Computed values

According to HSE03, the (0001) surface of NbNi3 (P63/mmc) (8.5 Å film) has a D(E) averaged from about 0.2 eV below to about 0.2 eV above E_F of 0.566 states/eV per atom. According to DFT-HSE06, Sb_S (site 3 of 4) in Cd6ZnS4Se3 (R3m) (1 in 12) (remark: doubtful: a hybrid seldom loses a moment, so this one has probably kept a false state from its start) has a calculated widest DOS gap near the Fermi level E_F of 1.044 eV, a calculated energy gap between occupied and unoccupied states of 0.000 eV, a total magnetic moment per cell of 0.000 μ_B and a largest atomic spin magnetic moment of 0.000 μ_B.